r²SCAN, from the optical spectrum run on CaHfZrN3 (P3m1) finished: Drude plasma frequency = 4.39 eV
vdW-DF-cx run on HfNb2S9 (P2_1/m), spin polarization neglected finished: DOS(E_F) = 0.217 per eV per atom
DFT (r2SCAN) run on Zn3NiTi2O9 (P3c1), (11-20) surface, spin polarization neglected finished: γ_surf = 1.31 J m-2
Boltzmann equation in r²SCAN+U run on Ca3YbVO5 (Cm), temperature: 300 finished: mode-averaged phonon linewidth normalized by frequency at 300 K in r2SCAN with a Hubbard U correction = 1.6 %, κ_C/(κ_P + κ_C) at T = 300 K (r2SCAN+U phonon BTE) = 2.84 %
r²SCAN+rVV10 run on Gd2FeIrB4 (P21/m), (10-1) surface finished: electron work function = 2.84 eV
hybrid DFT (HSE06) run on LiBiSe2 (Fd-3m) finished: calculated VBM–CBM gap = 2.09 eV
DD-RSH-CAM run on calcium ferrite-type CaAl2O4 finished: calculated VBM–CBM gap = 8.78 eV
r²SCAN+U run on Li3Ti2O5 (C2/m) finished: ΔE_f = -2.85 eV/atom
DFT (r2SCAN) run on Rb4Pt3S5 (Fmmm) finished: κ_lat along the a axis at 300 K from the phonon Boltzmann equation in r2SCAN = 0.95 W/(m·K), κ_lat,b (300 K, BTE, r2SCAN) = 1.61 W/(m·K), lattice contribution to the c-axis thermal conductivity at 300 K from Boltzmann transport theory at the r2SCAN level = 0.54 W/(m·K), cutoff MFP giving half of the total lattice thermal conductivity at 300 K by the BTE with the r2SCAN meta-GGA = 9.9 nm, r2SCAN-BTE orientationally averaged lattice thermal conductivity at 300 K in the isotopically pure limit = 1.04 W/(m·K), r2SCAN BTE 4ph share of heat-carrying phonon scattering at T = 300 K = 13.9 %
r²SCAN+rVV10 run on Ca2TiNbO6 (P21/c) finished: ΔE_f = -3.33 eV/atom
hybrid DFT (HSE06) run on CaHg(O2)2 (P2_1/c) finished: total magnetic moment per atom = 0.00 Bohr magnetons per atom
Boltzmann equation in the hybrid HSE06 run on Y2Si7O2 (R-3m), temperature: 300 finished: average lattice thermal conductivity at 300 K from the Boltzmann transport equation (HSE06) = 18.18 W/(m·K), lattice contribution to the thermal conductivity at 300 K, minimized over direction (Boltzmann equation, HSE06 hybrid functional) = 6.85 W/(m·K), lattice thermal conductivity anisotropy ratio κ_max/κ_min at 300 K (BTE, HSE06) = 3.48, HSE06-BTE average phonon linewidth normalized by frequency at 300 K = 0.82 %, κ_C/(κ_P + κ_C) at 300 K (phonon BTE, HSE06) = 2.22 %
Boltzmann equation in PET-MAD, on a structure that the potential relaxed and DFT didn't run on LiTlTe2 (I-42d), temperature: 300 finished: coherence (tunnelling) conductivity normalised to total κ_L at 300 K (BTE, MLIP force constants) = 5.00 %, fraction of the scattering of heat-carrying phonons arising from four-phonon (4ph) processes at 300 K in a Boltzmann transport calculation with a machine learning interatomic potential (MLIP) = 22.0 %, phonon mean free path at which the normalized cumulative κ_L reaches 0.5 (BTE with an MLFF, T = 300 K) = 43.7 nm, lattice thermal conductivity along the a axis at 300 K from the Boltzmann transport equation with a machine learning interatomic potential = 0.99 W/(m·K), lattice thermal conductivity κ_b at 300 K from BTE calculations with an ML potential = 0.99 W/(m·K), κ_L along c at 300 K (MLIP-BTE) = 1.08 W/(m·K)
DFT (r2SCAN) run on YMnGa (Pnma) finished: calculated density = 5.76 g cm⁻³, energy relative to the most stable decomposition products = 8 meV per atom, atomisation energy per atom = 3.91 eV/atom, DOS(E_F) = 0.31 per eV per atom
DFT (r2SCAN) run on SrNi2P2 (I4/mmm), (105) surface, spin polarization neglected finished: electron work function = 3.10 eV
r²SCAN+rVV10 run on Tl2PdAs4Se6S2 (P-1) finished: K_0 = 24 GPa
DFT (r2SCAN) run on FeCo2Ni3Pt3 (Pmmm), (001) surface finished: γ_surf = 2.26 J m-2
r²SCAN with independent particles and G0W0's gap, at 589 nm run on AlSbO4 (P-42_1m), gap: G0W0, wavelength: 589, thickness: 500 finished: real part of the refractive index at 589 nm (provided the direct gap exceeds the photon energy) = 1.86, birefringence at 589 nm (if below the direct band gap) = 0.077
r²SCAN, from the optical spectrum run on Sn3TaSe2 (P63/mmc) finished: Drude plasma frequency = 5.43 eV
DFT (r2SCAN) run on CoRu3Sb9Te3 (R3), (02-21) surface, spin polarization neglected (remark: may be polar) finished: γ_surf = 0.85 J m-2
Boltzmann equation in PET-MAD, on a structure that the potential relaxed and DFT didn't run on BeGa2O4 (I-42d), temperature: 300 finished: coherence (tunnelling) conductivity normalised to total κ_L at 300 K (BTE, MLIP force constants) = 1.48 %, fraction of the scattering of heat-carrying phonons arising from four-phonon (4ph) processes at 300 K in a Boltzmann transport calculation with a machine learning interatomic potential (MLIP) = 3.7 %, phonon mean free path at which the normalized cumulative κ_L reaches 0.5 (BTE with an MLFF, T = 300 K) = 91.8 nm, lattice thermal conductivity along the a axis at 300 K from the Boltzmann transport equation with a machine learning interatomic potential = 23.39 W/(m·K), lattice thermal conductivity κ_b at 300 K from BTE calculations with an ML potential = 23.39 W/(m·K), κ_L along c at 300 K (MLIP-BTE) = 25.82 W/(m·K)
DFT (r2SCAN) run on LaSiAsO6 (P-6c2) finished: K_0 = 179 GPa
r²SCAN+D4 run on stibioclaudetite (SbAsO3) (P21/c) finished: G = 18 GPa, Young's modulus of elasticity = 42 GPa
DFT (r2SCAN) run on ScZrN2 (R-3m) finished: V/N = 11.7 A^3/atom